Computed values

beta-Ga2O3 (C2/m), Li on Ga's site next to Zr on Ga's site, charge 0, spin 1/2, on the Ga site with 4 O at a mean 1.84 Å and the Ga site with 6 O at a mean 2.00 Å, about C1 symmetry, nucleus: Ga with 4 O at 1.83 to 1.86 Å, 3.28 Å from the atom with the most spin
functional: DD-PBE0 on HSE06 geometries
remark: the isotropic part lacks core polarization
A_iso(⁶⁹Ga): -15.6 MHz
⁶⁹Ga anisotropic hyperfine parameter b (A∥ = a + 2b): 0.52 MHz

wurtzite GaN (P63mc), Mn on Ga's site next to a vacancy of N, charge 0, spin 5/2, about Cs symmetry, nucleus: Ga with 4 N at 1.94 to 1.97 Å, 5.13 Å from the atom with the most spin
functional: hybrid DFT (HSE06)
remark: the isotropic part lacks core polarization
A_iso(⁶⁹Ga): 4.36 MHz
⁶⁹Ga anisotropic hyperfine parameter b (A∥ = a + 2b): 0.53 MHz